First-principles data

- ordered GaP₀.₈Sb₀.₂ (Cm), (010) slab, 3.9-Å-thick slab: DFT-PBEsol calculated min. direct gap 1.737 eV
- HfNi₂Si₂ (I4/mmm), Ni-site Ga (Ga_{Ni}), on 1 of 10 sublattice sites: TM near-Fermi-level density of states (DOS, window half-width ≈ 0.4 eV) 0.435 states/eV per atom
- NaLiMnI₄ (I4̄): vdW-DF-C09 (remark: doubtful) average electron effective mass 5.90 mₑ
- orthorhombic SrSnO3 (Pnma), Y substituting for Sr, 1 in 8: DFT-PBEsol substitutional energy -0.8 eV
- ordered Cs₀.₅K₀.₅C (Pnma): PET-OMat-S (machine-learned potential) heat of formation 0.2 eV per atom
- LiNbIrAl (F-43m), (110) surface, 10.8 Å film: MACE-MPA-0+D3(BJ) (machine-learned potential) specific surface energy 2.5 J/m^2
- Pt2Sn5 (R-3m), (10-11) surface, 11.7 Å film: DFT-HSE06 (remark: doubtful: it includes the strain energy of another functional's geometry) specific surface energy 0.5 J/m^2
- TiMo₃ (Fm3̄m), (110) slab, 6.6-Å-thick slab: DFT (LDA) electron work function 5.1 eV